## amorphous-phase InGaZnO4, O atom (bonded to 1 In, 1 Ga and 2 Zn; 3.99 Å from the defect) at an O vacancy holding one H (charge -1; as H on metal; the missing O was bonded to 2 In and 1 Zn; nearest metals In at 2.0 Å, In at 2.1 Å, Zn at 2.4 Å, Ga at 2.8 Å and Ga at 2.9 Å)
LAK on r2SCAN geometries results
remark: such values missed their lab check; a learned potential made the glass; metals trap two of the electrons, and in HSE06 such forms are almost never as stable as charge +1
electric quadrupole coupling constant C_Q of the O-17 nucleus: -1.10 MHz